| Formula | Space group | Case | Functional | Remark | Result |
|---|---|---|---|---|---|
| gaseous BaI2⁻ | - | doublet, anion of: barium diiodide | ωB97X-D3(BJ) | - | ω_1 (harmonic, 3 modes in ascending order) 29 1/cm; ω_2 (harmonic, 3 modes in ascending order) 130 1/cm; ω_3 (harmonic, 3 modes in ascending order) 154 1/cm |
| SiCl2I* → SiClI* + Cl* on the Si-terminated tetragonal WSi2(112) surface | - | - | RPBE//rev-vdW-DF2 | the saddle has no imaginary mode on a rigid slab | activation energy from the adsorbed reactant 0.40 eV |
| low-density amorphous InGaZnO4 (4.75 g/cm³) | - | nearest metal to an H on metal at an O vacancy holding two H (charge 0) | LAK on r²SCAN geometries | such values missed their lab check; a learned potential made the glass | maximum magnitude of C_Q(⁷¹Ga) over 6 such Ga sites 37.5 MHz; 1σ width of the distribution of ⁷¹Ga quadrupolar coupling magnitudes C_Q over 6 sites where that atom is gallium 9.6 MHz |
| CoSi2 | Fm-3m | free-standing 1.23 nm thick (111) film, 12 atomic layers, both faces Si-terminated and cut 0.77 Å above the next Co layer, with 8.2 F atoms/nm² adsorbed in an ordered layer on the top face | DFT-r2SCAN | not checked against measurements | adsorption energy per F atom relative to ½ F2 (negative = bound, no ZPE) -4.08 eV |
| zinc-blende GeSi | F-43m | Cd on Ge's site, with the pure elements as reservoirs | rev-vdW-DF2 with HSE06 band edges | not checked against measurements | energy of defect formation with the Fermi level at the gap centre 2.15 eV; equilibrium charge state for a mid-gap Fermi level -1 e |
| bare, unpassivated (001) surface of the monoclinic polymorph of HfO2 | - | surface Hf atom (bonded to 5 O, and to 2 O of the adsorbate; 0.9 Å below the adsorbate-free surface's top heavy atom; one of 2 alike) beside reacted O3 (split into O2 (on Hf) and O (on Hf and O)), coverage 0.95 per nm² | r²SCAN+rVV10 | the surface is metastable, as it has a lower form; other products may be lower | smallest bonded Hf–O distance 2.02 Å; longest Hf-O bond distance 2.22 Å; closest Hf–O contact distance to the adsorbate 2.30 Å; longest surface–adsorbate Hf–O bond 2.67 Å |
| the reaction AlClI3* → AlClI2* + I* on Al/Co-terminated CoAl(110) | - | - | harmonic transition-state theory on r²SCAN+rVV10//rev-vdW-DF2 | the same calculation in rev-vdW-DF2 missed its lab check on barriers; an adsorbate has partly split; the saddle is mainly another motion than the bond's breaking; the slab's lower magnetic state isn't used | log10 of the backward rate constant in site⁻¹ s⁻¹ at 300 °C and unit coverages -4.6 |
| a single Nb adatom on bare TiN(100) | - | - | r²SCAN+rVV10 | - | closest N separation at the diffusion saddle point (lowest-barrier hop) 1.98 Å; transition-state height above the clean surface's topmost atom, for the lowest-barrier hop 1.76 Å; atoms-in-molecules (AIM) charge at the saddle point of the minimum-barrier hop 0.31 e; absolute Hirshfeld spin moment of the adatom at the saddle point of the easiest hop 0.93 Bohr magnetons |
| Al(CH3)Cl2* decomposition to AlCl2* + CH3* on an Al-terminated γ-TiAl(110) slab | - | - | harmonic transition-state theory on optB88-vdW//rev-vdW-DF2 | the same calculation in rev-vdW-DF2 missed its lab check on barriers | log₁₀ of the forward rate constant kf (s⁻¹) at 200 °C 8.2; log₁₀ of the forward rate constant kf (s⁻¹) at 300 °C 8.9; log₁₀ of the forward rate constant kf (s⁻¹) at 400 °C 9.4; log10 of the backward rate constant in site⁻¹ s⁻¹ at 300 °C and unit coverages 10.9; log10 of the reaction probability per gas-surface collision at 300 °C 0.0 |
| N-doped amorphous In-Zn-O (one N_O, In:Zn = 1:5) | - | at an O site originally bonded to Zn at 1.90 Å, Zn at 1.91 Å, Zn at 1.92 Å, In at 2.30 Å | DD-PBE0 | a learned potential made the glass; not checked against measurements, and a related check on crystals missed; a single hole may be bound too weakly; one site in one model; may include the glass's own relaxation | effective electron correlation energy (U) -0.04 eV |
| aqueous [Cu(C6H4N3)(H2O)4]⁺ ion | - | square pyramidal, doublet, ligand bound by 1 ring N; ligand, in any protonation state: benzotriazole | ωB97M-V/SMD//B3LYP-D4 with 12 explicit outer waters | - | intrinsic atomic orbital charge summed over the explicit outer waters 0.30 e |
| elementary step HCl* → Cl* + H* on N/Mo(110) (N precoverage 8.0 nm⁻²) | - | 1.12 nm² cell | optB88-vdW//rev-vdW-DF2 | not checked against measurements; an adsorbed state may be short-lived | ΔEr (each adsorbed species calculated separately) -1.00 eV |
| amorphous SiO2 with 4.1 OH per 100 Å² of surface | - | reaction O-[C3H9Si]* + ZrCl4 → O-ZrCl3* + [C3H9Si]Cl at a full inhibitor layer of (dimethylamino)trimethylsilane (bound by SiMe3(NMe2) + H* → SiC3H9* + C2H7N; 2.8 per nm²), 1.45 nm² cell | r²SCAN+rVV10 | one patch of a glass that a learned potential made; the slab has a lower form | transition-state Bader charge of the reacting O atom -1.54 e; transition-state Bader charge of the reacting Si atom 2.84 e; transition-state Bader charge of the reacting Zr atom 2.48 e; transition-state Bader charge of the reacting Cl atom -0.67 e |
| surface reaction CH3NC(CH2)NCH_ads → CH3NCCH2_ads + HCN_ads over Ru(10-11) | - | - | rev-vdW-DF2 | this method missed its lab check | activation energy from the adsorbed reactant 0.51 eV |
| Pt2Al3 | P-3m1 | antisite disorder, long-range order parameter 0.75, where 1 is ordered and 0 random, atoms at rest, averaged over directions | r²SCAN + Kubo-Greenwood on PBEsol geometries | not checked against measurements; spin-orbit coupling, which is left out, would probably raise it | ρ_res 117 μΩ·cm |
| Ag | Fm-3m | in shear on (001) along [100], other stresses relaxed | DFT-r2SCAN | - | relative volume change at 12.2% shear strain 1.0 %; relative volume change at 14% shear strain 1.2 % |
| IrOF3 → IrF3 + O (gas phase) | - | - | CCSD(T)//ωB97X-D3(BJ) | not checked against measurements; some of this molecule's thresholds have a large triples correction | ΔE_diss(0 K) 4.12 eV |
| Ce-doped polar orthorhombic HfO2 (Pca2₁) with Ce on 6.25% of cation sites | - | (001) film at -1% biaxial strain, one quasi-random Hf30Ce2O64 cell, single domain, axis 1 the long one and 3 along the polarization as counted from fluorite | DFT-PBEsol | not checked against measurements | elastic stiffness coefficient c11 (Voigt notation) 413 GPa; elastic stiffness coefficient c22 (Voigt notation) 397 GPa; elastic stiffness coefficient c33 (Voigt notation) 398 GPa; elastic stiffness coefficient c23 (Voigt notation) 143 GPa; elastic stiffness coefficient c13 (Voigt notation) 134 GPa; elastic stiffness coefficient c12 (Voigt notation) 176 GPa |
| neutral Si–Ge bond hydrolysis in Si(OH)3–GeH3 (SiGe cluster model) in water | - | 3 further explicit waters, in pure water, associative path | ωB97M-V/C-PCM//B3LYP-D4 | this method missed its lab check; ωB97M-V's barriers for Ge and SiGe are far above those from measured etch rates | Gibbs free energy barrier at 25 °C (largest rise from the reactants or any preceding minimum) 84.5 kJ/mol; decadic logarithm of the Eyring–Polanyi rate per bond in s⁻¹ at 25 °C in neat water -2.0 |
| single Fe atom on suspended graphene with a one-ring pore (six C atoms removed) and N substituted at its 6 rim sites | - | - | rev-vdW-DF2 on r²SCAN+rVV10 geometries | the same calculation in r2SCAN+rVV10 missed its lab check | binding strength at the deepest site, measured from the isolated atom (positive if bound) 4.36 eV; energy at the most stable site relative to an adatom on the pristine sheet -3.82 eV |
| bare RuAl(110) | - | Al atom (in C2H6Al; bonded to 2 C, and to 2 Ru of the surface) of reacted AlMe2Cl (split into C2H6Al (on Ru) and Cl (on Al and Ru)), coverage 1.00 per nm² | RPBE ΔSCF on r²SCAN+rVV10 geometries | its lab check passed, but had no case like this; its calibration, in a metal, may not carry over; other products may be lower | binding energy of the Al 2p3/2 photoemission line (zero at the Fermi level, calibrated using one measured line) 72.64 eV |
| gas-phase reaction Hf(MeCp)I3 → Hf(MeCp)I2 + I | - | - | a collision-limit estimate on PBE0-D3(BJ) | not checked against measurements | upper bound on log10(k∞/s⁻¹) at 200 °C -19.8; upper bound on log10(k∞/s⁻¹) at 300 °C -13.3; upper bound on log10(k∞/s⁻¹) at 400 °C -8.8 |
| β-Si3N4 | P6_3/m | yttrium-on-silicon substitution, net spin 2 μB at charge +1 and 1 μB at charge 0 | DFT-HSE06 | it has rearranged away from the named sites; such energies were too low in their lab check | classical (Franck-Condon) emission energy for radiative electron capture at charge +1 4.53 eV; vertical photoionization energy for hole emission from charge state +1 1.23 eV |
| isolated neutral Lu–W diatomic system | - | lowest electronic state found, relative to the separate atoms | scalar-relativistic ωB97M-V | not checked against measurements; lacks spin-orbit coupling, which matters here | pair potential V(r) at r = 1.1 Å 154.6 eV; pair potential V(r) at r = 1.2 Å 94.66 eV; pair potential V(r) at r = 1.3 Å 58.43 eV; pair potential V(r) at r = 1.4 Å 35.63 eV; pair potential V(r) at r = 1.5 Å 21.41 eV; pair potential V(r) at r = 1.6 Å 12.70 eV |